- Sc3CoAg2 (space group Cmmm): LDA E_form -0.3 eV atom⁻¹